Calculated properties

Compound, Case, Theory, Remark, Result
metal-ferroelectric-metal stack of (111)-oriented Pca2_1 Hf0.5Zr0.5O2 and Rh(111) electrodes at zero bias, "6 cation planes thick, ordered alloy, fcc Rh strained to fit the film, abrupt single-domain model, polarization counted from cubic fluorite, polarized from bottom to top, with one O vacancy just above cation plane 4 from the bottom (by its place in the cubic fluorite), on a site that is fourfold in the bulk, one per 45 Å², neutral cell", PBEsol with a finer k-mesh on r2SCAN+rVV10 geometries, not checked against measurements, "vacancy formation energy (relative to O2 at 0 K, uncorrected) 5.93 eV"
a shorted capacitor of polar (Pca21) Hf0.5Zr0.5O2 (111) between Pt(111) electrodes, "6 cation planes thick, ordered alloy, fcc Pt strained to fit the film, abrupt single-domain model, polarization counted from cubic fluorite, polarized from bottom to top, with one O vacancy just above cation plane 5 from the bottom (by its place in the cubic fluorite), on a site that is threefold in the bulk, one per 45 Å², neutral cell", PBEsol on r2SCAN+rVV10 geometries, "not checked against measurements; an electrode reconstructed; the vacancy moved to another sort of site, and these values are for that one", "vacancy formation energy (relative to O2 at 0 K, uncorrected) 2.98 eV"
(0001)-oriented wurtzite Al0.67Sc0.33N between short-circuited silicon-terminated NiSi2(111) electrodes, "8 cation planes thick, ordered alloy with zigzag chains of the rarer cation, fluorite-type NiSi2 strained to fit the film, abrupt single-domain model, polarized from bottom to top, with one N vacancy in the outermost layer at the top interface, one per 83 Å², neutral cell", r2SCAN+rVV10, not checked against measurements; includes a slide or shear of the stack, "vacancy formation energy (relative to N2 at 0 K, uncorrected) 3.73 eV"